Simulation summary

amorphous Ga2O3, Ga atom (bonded to 4 O; 3.66 Å from the defect) at an O vacancy (charge 0; the missing O was bonded to 3 Ga; nearest metals Ga at 1.4 Å, Ga at 1.6 Å, Ga at 2.1 Å, Ga at 3.0 Å and Ga at 3.4 Å) by HSE06 on r²SCAN geometries (remark: such values missed their lab check; a learned potential made the glass) -> quadrupole interaction constant C_Q of the ⁷¹Ga nucleus -11.9 MHz
amorphous indium gallium zinc oxide with an atomic ratio of In:Ga:Zn = 1:3:2, Ga atom (bonded to 4 O; 3.77 Å from the defect) at interstitial H (charge -1; as H on metal; nearest metals In at 1.8 Å, Zn at 2.0 Å, In at 2.8 Å, Ga at 2.9 Å and Zn at 3.2 Å) by HSE06 on r²SCAN geometries (remark: such values missed their lab check; a learned potential made the glass; usually not the lowest form at this charge) -> quadrupole interaction constant C_Q of the ⁷¹Ga nucleus 21.1 MHz
glassy InGaZnO4, Ga atom (bonded to 4 O at 1.81 to 1.86 Å), pristine, quenched model 8 by LAK on r²SCAN geometries (remark: such values missed their lab check; a learned potential made the glass; the sign means little, as η is near 1) -> quadrupole interaction constant C_Q of the ⁷¹Ga nucleus -14.3 MHz
amorphous Ga-Zn oxide (Ga:Zn = 5:1), Ga atom (bonded to 4 O; 3.20 Å from the defect) at interstitial H (charge -1; as a hydroxyl; nearest metals Ga at 2.5 Å, Ga at 2.6 Å, Ga at 2.6 Å, Ga at 2.7 Å and Ga at 2.8 Å) by r2SCAN meta-GGA (remark: such values missed their lab check; a learned potential made the glass; metals trap two of the electrons, and in HSE06 such forms are almost never as stable as charge +1) -> quadrupole interaction constant C_Q of the ⁷¹Ga nucleus 15.4 MHz, quadrupolar asymmetry parameter ηQ 0.64
amorphous indium gallium zinc oxide with an atomic ratio of In:Ga:Zn = 1:2:1, Ga atom (with a share of the trapped electrons; neighbours O at 1.86, 1.87 and 1.91 Å; nearest metal Zn at 2.70 Å; 1.61 Å from the defect) at an O vacancy (charge 0; the missing O was bonded to 2 Ga and 1 Zn; nearest metals Zn at 1.6 Å, Ga at 1.6 Å, Ga at 1.6 Å, Ga at 3.1 Å and Ga at 3.3 Å) by LAK on r²SCAN geometries (remark: such values missed their lab check; a learned potential made the glass) -> quadrupole interaction constant C_Q of the ⁷¹Ga nucleus 9.2 MHz, quadrupolar asymmetry parameter ηQ 0.48
amorphous indium gallium zinc oxide with an atomic ratio of In:Ga:Zn = 1:1:2, Ga atom (bonded to 4 O; 3.05 Å from the defect) at an O vacancy (charge 0; the missing O was bonded to 2 In and 2 Zn; nearest metals Zn at 1.7 Å, In at 2.2 Å, In at 2.6 Å, Zn at 3.0 Å and Ga at 3.1 Å) by r2SCAN meta-GGA (remark: such values missed their lab check; a learned potential made the glass) -> quadrupole interaction constant C_Q of the ⁷¹Ga nucleus 11.8 MHz, quadrupolar asymmetry parameter ηQ 0.57
amorphous Ga-Zn oxide (Ga:Zn = 2:1), Ga atom (bonded to 5 O at 1.90 to 1.99 Å), defect-free, quenched sample 1 by LAK on r²SCAN geometries (remark: such values missed their lab check; a learned potential made the glass) -> quadrupole interaction constant C_Q of the ⁷¹Ga nucleus -14.3 MHz
amorphous indium gallium zinc oxide with an atomic ratio of In:Ga:Zn = 1:4:1, Ga atom (bonded to 4 O; 3.59 Å from the defect) at interstitial H (charge -1; as H on metal; nearest metals Ga at 1.6 Å, Zn at 2.5 Å, Ga at 2.7 Å, In at 2.9 Å and In at 3.3 Å) by HSE06 on r²SCAN geometries (remark: such values missed their lab check; a learned potential made the glass; usually not the lowest form at this charge) -> quadrupole interaction constant C_Q of the ⁷¹Ga nucleus 18.5 MHz
amorphous indium gallium oxide with an atomic In:Ga ratio of 1:2, Ga atom (bonded to 4 O; 2.71 Å from the defect) at interstitial H (charge +1; as a hydroxyl; nearest metals Ga at 2.4 Å, Ga at 2.4 Å, Ga at 2.7 Å, Ga at 2.8 Å and Ga at 3.0 Å) by r2SCAN meta-GGA (remark: such values missed their lab check; a learned potential made the glass; includes a lasting rearrangement of the glass) -> quadrupole interaction constant C_Q of the ⁷¹Ga nucleus -12.2 MHz, quadrupolar asymmetry parameter ηQ 0.79